Computed values

[r2SCAN on HSE06 geometries] wurtzite AlN (space group P63mc), Ti on Al's site next to interstitial H, charge -1, spin 1/2, about Cs symmetry, nucleus: Al with 4 N at 1.86 to 1.90 Å, 3.13 Å from the atom with the most spin: aluminum-27 nuclear quadrupole coupling eQV_zz/h = -1.51 MHz, ∫(ρ↑ − ρ↓) dV over the atom's Voronoi cell = 0.006 electrons